Computed values

compound & case & theory & remark & ¹¹⁵In quadrupole coupling C_Q (eQV_zz/h) [MHz] \\
\hline
amorphous InGaZnO$_{4}$ quenched at 270 K/ps & In atom (bonded to 4 O; to 5 O without the defect; 3.07 Å from the defect) at an O vacancy (charge +2; the missing O was bonded to 1 In and 2 Zn; nearest metals Zn at 2.6 Å, Zn at 2.7 Å, In at 3.1 Å, Zn at 3.5 Å and Ga at 3.6 Å) & LAK on r²SCAN geometries & such values missed their lab check, which had only other elements; a learned potential made the glass; includes a lasting rearrangement of the glass & -293 \\